According to the study of doping limits (r2SCAN+rVV10, against HSE06's band edges), tetragonal B<sub>2</sub>AsP (space group P-4m2, #115) has a n-type doping limit below the conduction-band bottom of -0.47 eV and a p-type doping limit above the valence-band top of -1.01 eV.

According to HSE06 hybrid DFT, MgSnP2 (space group I-42d) has a computed band gap of 2.1 eV.